First-principles data

According to HSE06, a Si vacancy with added 2 H near the interface of pseudomorphic Si0.5Ge0.5 on Si(001) (distance from interface 1 into the Si: 3.4 Å) (remark: one site in one model; not checked against measurements) has a binding energy (positive if bound) relative to 2 separate atoms of interstitial H 6.8 Å into the Si (Fermi level at the VBM of Si0.5Ge0.5) of 4.34 eV, a binding energy (positive if bound) relative to 2 separate atoms of interstitial H 6.8 Å into the Si (Fermi level at mid-gap of Si0.5Ge0.5) of 4.51 eV and a binding energy (positive if bound) relative to 2 separate atoms of interstitial H 6.8 Å into the Si (Fermi level at the CBM of Si0.5Ge0.5) of 3.36 eV.